Simulation summary

CaAl₄ (No. 139), Oᵢ-V_Ca pair / RPBE (remark: not checked against measurements) / formation energy relative to the most stable O site in the extreme Al-rich limit, where a native defect has zero formation energy: 0.06 eV / formation energy relative to the most stable O site in the extreme Ca-rich limit, where a native defect has zero formation energy: 2.91 eV / E_f − E_f,min for O sites at mid-range chemical potentials: 1.34 eV
LiAl₃ (No. 221), Oᵢ-V_Li pair / DFT-r2SCAN (remark: not checked against measurements; probably only metastable against splitting into two defects) / formation energy relative to the most stable O site in the extreme Al-rich limit, where a native defect has zero formation energy: 0.69 eV / formation energy relative to the most stable O site in the extreme Li-rich limit, where a native defect has zero formation energy: 1.06 eV / E_f − E_f,min for O sites at mid-range chemical potentials: 0.88 eV
Al5W (P6322), interstitial O next to a vacancy of Al, vacancy on the 6g Al site / DFT-PBEsol (remark: not checked against measurements) / formation energy relative to the most stable O site in the extreme Al-rich limit, where a native defect has zero formation energy: 1.47 eV / formation energy relative to the most stable O site in the extreme W-rich limit, where a native defect has zero formation energy: 0.98 eV / E_f − E_f,min for O sites at mid-range chemical potentials: 1.23 eV
NbSi₂ (No. 180), Oᵢ-V_Nb pair / DFT-r2SCAN (remark: not checked against measurements) / formation energy relative to the most stable O site in the extreme Nb-rich limit, where a native defect has zero formation energy: 3.57 eV / formation energy relative to the most stable O site in the extreme Si-rich limit, where a native defect has zero formation energy: 0.00 eV / E_f − E_f,min for O sites at mid-range chemical potentials: 0.88 eV
LuAl₂ (No. 227), Oᵢ-V_Al pair / RPBE (remark: not checked against measurements) / formation energy relative to the most stable O site in the extreme Al-rich limit, where a native defect has zero formation energy: 1.59 eV / formation energy relative to the most stable O site in the extreme Lu-rich limit, where a native defect has zero formation energy: 0.60 eV / E_f − E_f,min for O sites at mid-range chemical potentials: 1.09 eV